orthorhombic Sr$_{2}$Zn$_{4}$Ga$_{3}$Ge (#21) was studied in r²SCAN, where its lattice constant a equals 6.140 Å, its lattice constant b equals 6.141 Å and its lattice constant c equals 10.75 Å.
A Ge atom occupying an Al lattice site (Ge$_{\mathrm{Al}}$) in NiAs-type AlAs (#194) (1 out of 24) was studied in PET-MAD-S 1.6 (machine-learned potential), where its substitution energy equals 1.3 eV.
A neutral Al monovacancy (V$_{\mathrm{Al}}$) (next to 6 Al, 4 Ir and 4 Ni) in tetragonal Ir$_{2}$RhNiAl$_{4}$ (#99) (32-atom supercell, referenced to the pure elements) was studied in r²SCAN, where its formation energy equals 2.3 eV.
Ge substituting for Sn (site 2 of 2) in Ti2Sn3Se10 (P-1) (1 in 6) was studied in rVV10, where its lattice constant a equals 3.754 Å, its lattice constant b equals 9.031 Å, its lattice constant c equals 11.86 Å, its mean distance from the doped site to its 6 nearest neighbours equals 2.714 Å and its change in volume per atom equals -1.327 %.
Within vdW-DF-C09, tetragonal BaIrGa$_{6}$ (#123) is found to have a density of states within about 0.4 eV of the Fermi level of 0.394 states/eV per atom.
A neutral Cd-on-Sb antisite defect (Cd$_{\mathrm{Sb}}$) in tetragonal NaCdSb (#129) (calculated in a cell of 24 atoms) was studied in PBEsol+D3(BJ), where its computed gap between filled and empty levels equals 0.000 eV.
ScMnGe (P4/nmm) was studied in r²SCAN (remark: doubtful), where its formation energy equals -0.7 eV/atom.
tetragonal Pd$_{3}$PtZnCd (#139) was studied in r²SCAN, where its volume equals 15 Å³/atom.